DFT results

compound	space group	method	a [angstrom]	length of lattice vector c [angstrom]	D_calc [g cm⁻³]	average distance from each atom to its closest neighbor [angstrom]
Ni5Cu	P4/mmm	r2SCAN	2.475	10.46	9.254	2.449